* amorphous phase of InGaZnO4 (270 K/ps quench), O atom (bonded to 2 Ga and 1 Zn at 1.83 to 1.92 Å), sample 8, generated by quenching, no defect introduced: r2SCAN meta-GGA (remark: such values missed their lab check; a learned potential made the glass) quadrupole coupling C_Q of ¹⁷O 4.61 MHz, field-gradient asymmetry η 0.14
* OH-terminated amorphous SiO2 (4.1 OH nm⁻²), tetrakis(dimethylamido)hafnium adsorbed on a full inhibitor layer of butanoic acid (bound by nPrCOOH + OH* → C4H7O2* + H2O; 3.4 per nm²), 1.45 nm² of surface per supercell: transition-state theory on r2SCAN+rVV10 (remark: not checked against measurements; one patch of a glass that a learned potential made; the slab has a lower form; with estimated vibrations) Arrhenius activation energy of molecular desorption (250 °C) 0.73 eV, log10 of the prefactor of molecular desorption in s⁻¹ (250 °C) 19.1, log10 of the rate constant of molecular desorption in s⁻¹ (150 °C) 10.4, log10 of the rate constant of molecular desorption in s⁻¹ (250 °C) 12.1
* TiO2 (rutile), (101) film at 25% of the full misfit strain on RhO2, space group P21/c: DD-PBE0 on r2SCAN+rVV10 geometries (remark: not checked against measurements) calculated band gap 3.01 eV
* reaction C2H2* + O* → CHC* + OH* on the Rh(211) surface: rev-vdW-DF2 (remark: this method missed its lab check) activation barrier from the separately adsorbed reactants 1.28 eV
* gas-phase dissociative electron attachment e⁻ + GeMe3(NC4H8) → GeMe2(NC4H8) + CH3⁻, ligand: pyrrolidino: r2SCAN-D4//ωB97X-D3(BJ) (remark: not checked against measurements) thermochemical threshold energy at 0 K 3.12 eV
* *Al(CH3CH(CH2)CH3)2 + *TiF4 → *Al(CH3CH(CH2)CH3)2F + *TiF3 step over the Al-terminated γ-TiAl (110) facet: rev-vdW-DF2 (remark: this method puts whole depositions too far uphill) reaction energy (each species adsorbed separately) 0.45 eV
* antipolar Pbca phase of HfO2, in-plane lattice fixed to the polar phase's (111) plane at -1% biaxial strain, most stable orientation of this phase: r2SCAN+rVV10 mean Bader charge of Hf 2.73 e, mean Bader charge of O -1.36 e
* amorphous In-Zn-O with In:Zn = 1:2, Zn atom (neighbours O at 1.94, 1.94 and 1.99 Å; nearest metal Zn at 2.63 Å; 1.73 Å from the defect) at an O vacancy (charge +1; the missing O was bonded to 3 Zn; nearest metals Zn at 1.7 Å, Zn at 1.8 Å, Zn at 2.1 Å, Zn at 2.9 Å and Zn at 3.2 Å): r2SCAN meta-GGA (remark: not checked against measurements; a learned potential made the glass; it may ionize in a larger cell; the isotropic part lacks core polarization; this form is never the stable one in HSE06) isotropic ⁶⁷Zn hyperfine coupling 230 MHz, principal ⁶⁷Zn hyperfine value (smallest in size) 219 MHz, principal ⁶⁷Zn hyperfine value (middle in size) 221 MHz, principal ⁶⁷Zn hyperfine value (largest in size) 250 MHz
* silicon, N_i-C_Si associate, charge +1, Cs symmetry, local vibrational mode: the highest of 5, mainly a stretch of Si-N: r2SCAN meta-GGA harmonic wavenumber 894 cm-1, harmonic wavenumber (64-site cell, one k-point) 889 cm-1, harmonic wavenumber (¹⁵N in place of ¹⁴N at the defect's N) 873 cm-1, harmonic wavenumber (³⁰Si in place of ²⁸Si at a Si 1.69 Å from the defect's N) 885 cm-1
* Ir (Fm-3m), free-standing 3.11 nm thick (111) film, 14 atomic layers, 300 K, current along [1-21]: RPBE on rescaled r2SCAN geometries (remark: not checked against measurements) ballistic conductance per width (Fermi level shifted by -0.2 eV) 67.8 G₀/nm, ballistic conductance per width (Fermi level shifted by -0.1 eV) 67.9 G₀/nm, ballistic conductance per width (Fermi level shifted by +0.1 eV) 67.1 G₀/nm, ballistic conductance per width (Fermi level shifted by +0.2 eV) 65.1 G₀/nm
* clean (110) surface of tungsten, C atom (in C10H10Hf; bonded to H and 2 C, and to 2 W of the surface; one of 2 alike) of reacted HfCp2Me2 (split into C10H10Hf (on W) and 2 × CH3 (on W)), surface concentration Γ = 0.88 nm⁻²: r2SCAN+rVV10 (remark: other products may be lower) bond length C-H 1.16 Å, shortest bond length C-C 1.47 Å, longest bond length C-C 1.49 Å, shortest bond length C-W (to the surface) 2.32 Å, longest bond length C-W (to the surface) 2.40 Å, height above the adsorbate-free surface's top heavy atom 2.0 Å
* amorphous MoO3 slab with a surface OH density of 4.1 per nm², modeling the native oxide on molybdenum, reaction Hf(NMe2)4 → Hf(NMe2)3* + NMe2* (Hf(NMe2)4 = tetrakis(dimethylamido)hafnium) at a full inhibitor layer of acetic acid (bound by AcOH + OH* → C2H3O2* + H2O; 4.1 per nm²), less one molecule per cell,, supercell area 1.46 nm², p_gas = 10 Pa: transition-state theory on optB88-vdW//r2SCAN+rVV10 (remark: not checked against measurements; from a constrained structure, not a true saddle; its electronic state is in doubt; one patch of a glass that a learned potential made; the reference layer relaxed to a lower form; with estimated vibrations) log10 of the rate constant of the reaction from the adsorbed state in s⁻¹ (250 °C) 8.1
* Al3Sc (Pm-3m), La migration by the vacancy mechanism, on Al's site, paired with a vacancy of Al: RPBE on r2SCAN geometries (remark: not checked against measurements; activation energies built on it missed their lab check) migration barrier (in all three dimensions) 2.00 eV, top of the highest hop in which the guest moves (above the lowest guest-vacancy pair) 2.01 eV
* gas-phase ion-pair formation e⁻ + Al(OiPr)2 → Al(OiPr)⁺ + OiPr⁻ + e⁻: ωB97M-V//ωB97X-D3(BJ) (remark: not checked against measurements) thermochemical threshold energy at 0 K 9.52 eV
* wurtzite Al0.75Sc0.25N doped with O (12.5% of anion sites), charge-compensated by cation vacancies (4.17% of cation sites), zero stress, one Al34Sc12N42O6 special quasirandom structure (SQS): r2SCAN+rVV10 mean Born effective charge of O (perpendicular to c) -2.15 e, mean Born effective charge of O (along c) -2.49 e
* bare (001) surface of C54-TiSi2, C atom (bonded to 3 H and C) of intact adsorbed C2H6, surface concentration Γ = 0.64 nm⁻²: r2SCAN on r2SCAN+rVV10 geometries (remark: the thin slab distorts; the surface is metastable, as it has a lower form) Bader charge of C (ground state) 0.00 e, Bader charge of C (with the core hole, counting its charge) -1.12 e, adsorbate's gain of Bader electrons with the core hole (which overstates the charge transfer) 0.29
* isolated neutral Br–Au atom pair, lowest-energy state found, separate α and β spatial orbitals: scalar-relativistic Hartree-Fock (remark: unlike r2SCAN's) net number of unpaired spins (0.35 Å apart) 2, net number of unpaired spins (0.6 Å apart) 2
* adsorbate-free Ru(0001), reaction Me* + H* → CH4 (ligand's removal by adsorbed hydrogen; following CH4 → Me* + H*), slab model with a 1.01 nm² lateral cell: r2SCAN+rVV10 Bader charge of the reacting C atom at the transition state -0.21 e, Bader charge of the reacting H atom at the transition state -0.04 e
* the reaction Al(EtCp)(CH3)* → Al(CH3)* + (EtCp)* on Al-terminated RuAl(100): RPBE//rev-vdW-DF2 (remark: this method puts whole depositions too far uphill) reaction energy (each species adsorbed separately) 0.08 eV
* one N atom replacing one O atom in amorphous In-Ga-Zn oxide (In:Ga:Zn atomic ratio 2:1:3), O site originally coordinated by two Zn at 1.88 and 1.92 Å and one In at 2.04 Å: DD-PBE0 (remark: a learned potential made the glass; not checked against measurements, and a related check on crystals missed; one site in one model) reaction energy of filling the O vacancy (negative if favourable) (from ½N2, charge 0 when empty and -1 when filled, Fermi level at the conduction band minimum) 0.91 eV, reaction energy of filling the O vacancy (negative if favourable) (from ½N2, charge +2 when empty and -1 when filled, Fermi level at the conduction band minimum) 0.00 eV
* bare (100) face of TiN, reaction acetone → C3H5O* + H* (by C-H scission, with the H going to the surface's N), 1.16 nm² of surface per supercell: RPBE//r2SCAN+rVV10 (remark: r2SCAN+rVV10 missed its lab check on barriers; its electronic state is in doubt) activation barrier (from the adsorbed state) 0.93 eV, transition-state energy (relative to the separated reactants) 0.94 eV
* the gas-phase dissociative ionization e⁻ + GeH2Me → GeH2 + CH3⁺ + 2 e⁻: CCSD(T)//ωB97X-D3(BJ) (remark: not checked against measurements) thermochemical threshold energy at 0 K 11.95 eV
* wurtzite GaN with 16.7% B on the cation sublattice, (0001) film, biaxial strain ε = -1%, one Ga40B8N48 quasirandom cell, no domain walls: r2SCAN+rVV10 (remark: this method missed its lab check; functionals disagree widely) piezoelectric constant d33,f of a clamped film (along its normal) -0.10 pm/V
* gas-phase dissociative electron attachment e⁻ + i-C3F7I → i-C3F7 + I⁻, parent molecule: heptafluoro-2-iodopropane: r2SCAN-D4//ωB97X-D3(BJ) (remark: not checked against measurements) thermochemical threshold energy at 0 K -1.02 eV
* zinc-blende InP (F-43m), vacancy of P, net spin 1 μB at charge 0 and 0 μB at charge -1: HISS + one-dimensional multiphonon theory with HSE06 coupling (remark: one charge is never the lowest (negative U); other routes probably dominate; such values missed their lab check badly, and real capture can be far faster) direct multiphonon capture cross-section at 300 K (electron capture at charge 0) 3.2e-17 cm²
* one platinum atom on an unsupported InSe monolayer with one selenium vacancy on the upper side, adatom arriving from the upper side, at its relaxed position: r2SCAN+rVV10 Bader charge of Pt -0.71 e, Hirshfeld moment of Pt 0.00 μB, net spin moment 0 μB, shortest Pt-In distance 2.59 Å
* Ca-Cu-In compound CaCu4In (F-43m), r2SCAN-optimized geometry: r2SCAN + Boltzmann transport with a constant mean free path (remark: this method missed its lab check; the mean Hall coefficient's sign depends on the scattering that is assumed) ordinary weak-field Hall coefficient at 295 K (negative if electron-like) 0.052 ×10⁻¹⁰ m³/C
* gas-phase reaction of IrCl(CO)2 with SiH2Cl2 giving the oxidative-addition product Ir(SiH2Cl)Cl2(CO)2: transition-state theory with Eckart tunneling on ωB97M-V//ωB97X-D3(BJ) (remark: this method missed its lab check on rates; overstated, as the saddle lies below the reactants; may be far slower at low pressure) log10 of the rate constant in cm³ molecule⁻¹ s⁻¹ (100 °C, high-pressure limit) -11.2, log10 of the rate constant in cm³ molecule⁻¹ s⁻¹ (200 °C, high-pressure limit) -12.1, log10 of the rate constant in cm³ molecule⁻¹ s⁻¹ (300 °C, high-pressure limit) -12.7, log10 of the rate constant in cm³ molecule⁻¹ s⁻¹ (400 °C, high-pressure limit) -13.1
* surface-hydroxylated (0001) α-Al2O3 (areal density of bridging OH = 15.3 nm⁻²), C atom (bonded to H and 2 C; one of 5 alike) of intact adsorbed MgCp2, surface concentration Γ = 0.73 nm⁻²: PBEsol ΔSCF on r2SCAN+rVV10 geometries (remark: not checked against measurements; partly dissociated, with a bond stretched by over 18%) core-level C 1s binding-energy shift (relative to C bonded to H, 2 C and Mg in gaseous MgCp2) -2.74 eV
* gas-phase reaction of MoCl4 with CH3OH giving the oxidative-addition product MoH(CH3O)Cl4: transition-state theory with Eckart tunneling on CCSD(T)//ωB97X-D3(BJ) (remark: the same calculation in ωB97M-V missed its lab check on rates; needs a change of spin, so may be far slower; may be far slower at low pressure; a path in another spin may be far faster; its basis overbinds saddles with such heavy atoms, so the barrier is probably too low) log10 of the rate constant in cm³ molecule⁻¹ s⁻¹ (100 °C, singlet path, high-pressure limit) -39.8, log10 of the rate constant in cm³ molecule⁻¹ s⁻¹ (200 °C, singlet path, high-pressure limit) -34.5, log10 of the rate constant in cm³ molecule⁻¹ s⁻¹ (300 °C, singlet path, high-pressure limit) -30.9, log10 of the rate constant in cm³ molecule⁻¹ s⁻¹ (400 °C, singlet path, high-pressure limit) -28.4
* hydrogenated amorphous silicon carbonitride (a-SiCN:H, 39 at.% H, Si36N22C28H54 cell), one H2O molecule, activated complex at the bottleneck of one simulation box, ring composition Si13C10N3, nearest atom of the unperturbed glass 1.92 Å from the center, minimum guest–host separation r(H···H) = 1.95 Å: r2SCAN+rVV10 (remark: the glass is a bond-switching model; for the intact gas, which may also react with the glass) Bader charge of the molecule -0.02 e, longest bond length in the molecule 0.966 Å, largest displacement of an atom of the glass 0.84 Å, strain energy of the glass 0.22 eV
* amorphous WO3 with 4.1 OH/nm² (model of the native oxide on W), reaction [C4H9S]* + MoCl5 → Cl* + [C4H9S]MoCl4 at a full inhibitor layer of butanethiol (bound by BuSH + OH* → C4H9S* + H2O; 4.1 per nm²), less one molecule per cell,, supercell area 1.46 nm², p_gas = 10 Pa: transition-state theory on rev-vdW-DF2//r2SCAN+rVV10 (remark: not checked against measurements; from a constrained structure, not a true saddle; one patch of a glass that a learned potential made; with estimated vibrations) Arrhenius activation energy of the reaction from the adsorbed state (400 °C) 1.44 eV, log10 of the rate constant of the reaction from the adsorbed state in s⁻¹ (400 °C) 2.5, log10 of the reaction probability per collision (400 °C) -6.5